Formula; Space group; System; Method; Result; experiment
Y2AuSn; Amm2; -; derived from r2SCAN, and from the RPA on the lowest face (on RPBE's orbitals, with r2SCAN's relaxation); ratio of shear modulus times atomic spacing to surface energy by the RPA 11.8; -
Sr4HfO6; R-3c; interstitial Zn; r2SCAN, against HSE06's band edges; "defect's donor level, below the conduction-band bottom 2.01 eV; defect's deepest level, from the nearer band edge 2.01 eV"; -
orthorhombic TiRhSi; Pnma; (013) slab; r2SCAN; surface energy 2.3 J/m²; -
hexagonal V36Rh17C18Sb; P-6m2; -; r2SCAN; volume 11 Å³ per atom; -
monoclinic Sc2GeTe4; C2/m; -; DD-r2SCANH with spin-orbit coupling; excess of the least direct gap over the band gap by DD-r2SCANH 0.06 eV; -
monoclinic Ba2Ti3Nb4O18; P21/c; -; an optimally tuned hybrid (PBE-based); "tuned share of exact exchange at short range 22.0 %; spread of the Wannier function that it's tuned on 1.12 Å²"; -
Sc5Si4; Pnma; -; PBEsol; "density 3.38 g/cm³; energy above competing phases 24 meV/atom; states at Fermi level 1.04 per eV per atom"; -
rhombohedral Ba2PbB6O12; R-3c; -; G0W0@r2SCAN; computed band gap by G0W0 6.67 eV; -
rhombohedral Ta2VC2; R-3m; B as a dilute alloying solute; r2SCAN; "heat of solution of B on C's site -0.78 eV; heat of solution of B on C's site at saturation 0.52 eV; change of volume by one atom of B on C's site 1.3 Å³"; -
rhombohedral LiMgF3; R3c; (11-26) slab; r2SCAN; surface energy 0.9 J/m²; -
MnAu3(IO3)6; P-1; -; r2SCAN; "density 6.25 g/cm³; energy above competing phases 87 meV/atom; cohesive energy 2.88 eV/atom"; -
Cu3Au-type Mn3Ge; -; -; r2SCAN; net magnetic moment 0.0 μB per atom; Mn3Ge (D0_22, I4/mmm): saturation moment per atom = 0.23 μB (298 K, composition Mn3.4Ge)